Calculated properties

PtAl (space group No. 198) / PBEsol on rescaled r²SCAN geometries (remark: not checked against measurements) / bulk ballistic G/A along [12̄1] (T = 300 K) 0.207 ×10¹⁵ S/m²